Calculated properties

crystal; space group; system; functional; remark; CBM effective mass [m₀]; measured
GeSc2TiO6; No. 146; -; LDA; doubtful; 2.41; -
PbZrSr2O6; No. 225; -; r2SCAN; -; 0.38; -
ordered PbHf0.5Ti0.5O3; No. 123; -; r2SCAN+rVV10; doubtful; 0.78; -
ordered GeS0.25Se1.75; No. 5; -; PBE; -; 1.58; -
SnSi2O6; C222; -; mBJ; -; 0.82; -
AlInS3; No. 148; -; WC; -; 0.12; -
bismuth sulphide (Bi2S3); -; nanosheet; GLLB-SC; -; 0.18; -
ordered W0.5Mo0.5SSe; No. 6; -1.5% (001) biaxial strain, out-of-plane dimension fixed; r2SCAN; doubtful; 0.52; -
CuAlI3Br; Cm; -; PBE+D3(BJ); -; 0.65; -
ordered Sr0.5Ca0.5SnO3; No. 51; Pmma chemical order, 67% hetero-pairs; r2SCAN; -; 0.36; -
Zn2Pb3S3Se2; No. 8; -; r2SCAN; -; 0.46; -
ordered Mg0.75Cd0.25O; No. 221; +2% biaxial strain parallel to (001); GLLB-SC; -; 0.31; -
SnGeSe2; Pmc21; -; SCAN; doubtful; 0.26; -
ordered SrHf0.5Ti0.5O3; No. 123; P = 12 GPa; PBEsol; -; 0.56; -
GeBiSb3S7; No. 156; -; rVV10; -; 0.21; -
Sn3ZrS8; No. 166; +1.6% strain applied along the [0001] axis; PBE; -; 0.49; -
ordered Ba0.5Sr0.5ZrO3; No. 123; -; optB88-vdW; -; 0.48; -
YBe2N2Cl; No. 187; cell parameters taken from Be2ScN2Cl; PBE; -; 0.97; -
AlH3; R-3c; -; r2SCAN; -; 0.33; -
ordered Sc0.25Al0.75N; No. 12; cell parameters taken from GaAl3N4; PBEsol; -; 0.66; -
NaLaPb2O6; I-42m; on the lattice of NaLaTi2O6; mBJ; -; 0.35; -
Cs2SnF6; Fm-3m; -; r2SCAN+D3(BJ)-ATM; -; 0.69; -
cubic perovskite barium metatitanate; -; +1.2% biaxial strain parallel to (001); PBE; -; 0.62; unstrained BaTiO3 (phase not stated): electron mass 10 m_e (smallest effective mass, slightly oxygen-deficient)
Zr2LuKO6; No. 25; -; r2SCAN; -; 0.51; -
KGeI3; R3m; -; r2SCAN; -; 0.36; -
Bi2Ba2O5; No. 14; -; BLYP; -; 0.58; -
AlGaInLuO6; No. 8; uniaxial strain ∥ [010]: +2.4%, transverse dimensions constant; PBE; -; 0.29; -
Mg2PBr; R3m; -; r2SCAN+D3(BJ); -; 0.24; -
GeSiN2O; Cc; -3% biaxial strain in the (010) plane; PBEsol; -; 0.43; -
FeBi2ScO6; No. 146; -; PBE; doubtful; 3.73; -
InScYN3; No. 156; strained +1.5% in shear between [11-20] and [1-100]; vdW-DF2; doubtful; 0.51; -
Ti2MgBaO6; No. 160; -; r2SCAN; -; 1.74; -